Calculated properties

Within HSE06, the (11-20) surface plane of hexagonal CaPtGa in P-6m2 (d_slab = 10.7 Å) is found to have a work function φ of 3.59 eV.
Within HSE06, a neutral As-on-Ga antisite (site 2 of 2) in monoclinic In6Ga2As7Sb in Cm (cell size N_atoms = 48) is found to have a computed energy gap between occupied and unoccupied states of 0.000 eV.
The (100) surface plane of tetragonal MgHf2Ni2 in P4/mbm (d_slab = 14.4 Å) was studied in r2SCAN+rVV10, where its electronic density of states near the Fermi level (within about 0.2 eV) equals 0.718 states/eV per atom.
The (10-10) surface plane of rhombohedral Mg4AuZn3 in R-3m (d_slab = 5.3 Å) was studied in r2SCAN, where its electronic density of states near the Fermi level (within about 0.2 eV) equals 0.376 states/eV per atom.
Within PBEsol, a neutral Zn-on-Au antisite in tetragonal Au4Zn3In in P4/mmm (32-atom cell, chemical potentials of the pure elements) is found to have an E_form of 0.43 eV.
Within v2-sregTM, Ga at the Pt position (next to 5 Se and 1 Te) in monoclinic Ti2Pt2Se7Te in Pm (site fraction 1/4) is found to have an electronic density of states near the Fermi level (within about 0.4 eV) of 0.440 states/eV per atom.
Within BEEF-vdW, Au2Ag in I4/mmm is found to have a formation energy from the elements of -0.04 eV/atom.
Within r2SCAN, a neutral Pd vacancy (11-fold site) in PtPd5As in P4/mmm (28-atom cell) is found to have a mean outward NN displacement Δr around the defect of -0.041 Å and a largest host-atom relaxation distance of 0.070 Å.
Within optB88-vdW, Se substituting for O in Zr3O in P6322 (1 in 6) is found to have an electronic density of states near the Fermi level (within about 0.4 eV) of 0.741 states/eV per atom.
Within HSE12, monoclinic TiSnSe4 in C2/m is found to have a computed Eg of 0.00 eV.
Sb at the Si position (next to 1 Mo, 5 Si and 4 W) in tetragonal TaW2Mo2Si10 in I4/mmm (10% Sb doping) was studied in vdW-DF3-opt1, where its electronic density of states near the Fermi level (within about 0.4 eV) equals 0.258 states/eV per atom.
Hf at the Ti position in rhombohedral Ti2PS2 in R-3m (site fraction 1/14) was studied in optB88-vdW, where its electronic density of states near the Fermi level (within about 0.4 eV) equals 0.459 states/eV per atom.
Within LDA, monoclinic CrZn4Ir4 in Cm is found to have a computed Eg of 0.00 eV.
trigonal RbCdIrCl6 in P312 was studied in r2SCAN+rVV10, where its computed Eg equals 2.62 eV.
Within WC, tetragonal Mg7CuO8 in P4/mmm is found to have an electronic density of states near the Fermi level (within about 0.4 eV) of 0.137 states/eV per atom.
monoclinic CsH4MnO2F4 in C2/c was studied in r2SCAN, where its computed energy gap between occupied and unoccupied states equals 1.617 eV.
Within PBEsol, tetragonal Sc4RuAg3 in P4/mmm is found to have a formation energy from the elements of -0.40 eV/atom.
Within PBEsol+SOC, NdP5 in P21/m is found to have a maximum local spin moment of 2.926 μB and a largest magnitude of the atomic orbital moment μL of 1.887 μB.
Within r2SCAN, tetragonal LaCuAlSi2 in I-4m2 is found to have a formation energy from the elements of -0.51 eV/atom.
Within r2SCAN, chalcopyrite cadmium tin phosphide in I-42d is found to have a mean atomic volume of 25.5 Å³/atom.
triclinic Ba4Zn2AsP3 in P1 was studied in SevenNet-0 (machine-learned potential), where its bulk elastic modulus equals 30 GPa.
The (010) surface plane of orthorhombic Al3PAs2 in Imm2 (d_slab = 17.9 Å) was studied in PBE0@PBE, where its ionization energy equals 6.19 eV.
Within r2SCAN+D3(BJ), a 2D sheet of hexagonal SnAsSe3 in P63mc (3-layer slab) is found to have a computed Eg of 0.00 eV.
Ge substituting for Ga (site 4 of 4) in Ga4SeS3 in P-6m2 (1 in 24) was studied in DD-RSH-CAM, where its computed largest eigenvalue gap in the neighborhood of the Fermi level equals 0.781 eV and its maximum local spin moment equals 0.174 μB.
Within r2SCAN, the (0001) surface plane of rhombohedral tin sesquiselenide in R-3c (d_slab = 13.0 Å) is found to have an average nearest-neighbour interatomic distance of 2.743 Å, a film thickness measured between the outermost atomic centers of 11.95 Å and a minimum atomic pair distance r_min of 2.725 Å.
A thin film exposing the (10-10) face of Sr6RhSb2 (film thickness ~8 Å, plane indexed on the ordered lattice, Ca replacing the outermost Sr atoms) was studied in HISS+SOC, where its electronic density of states near the Fermi level (within about 0.2 eV) equals 0.449 states/eV per atom.
Within r2SCAN, a neutral vacancy on the Na sublattice (site 2 of 2) in rhombohedral Na4AgI5 in R-3m (30-atom cell, chemical potentials of the pure elements) is found to have an E_form of 3.54 eV.
trigonal Pb4Cd2Se5Te in P-3m1 was studied in r2SCAN, where its formation energy from the elements equals -0.63 eV/atom.
A thin film exposing the (10-10) face of Zr2CoGa3 (film thickness ~9 Å, plane indexed on the ordered lattice, Al replacing the outermost Ga atoms) was studied in HSE06, where its work function φ equals 3.76 eV.
Nb substituting for V in VPt3 in Pm-3m (1 in 8) was studied in r2SCAN, where its electronic density of states near the Fermi level (within about 0.4 eV) equals 0.792 states/eV per atom, its spin polarization around the Fermi energy equals 61.72 %, its net spin magnetization integrated over the cell equals 10.3 μB and its maximum local spin moment equals 1.771 μB.
Within r2SCAN, a neutral Ti vacancy in a sheet of HfTiSnS6 (36-atom cell, from the pure elements) (remark: doubtful: it includes the strain energy of another functional's geometry) is found to have an E_form of 6.63 eV.
The (010) surface plane of orthorhombic SrPtCuAl5 in Imm2 (d_slab = 18.2 Å) was studied in HSE06, where its work function φ equals 3.88 eV.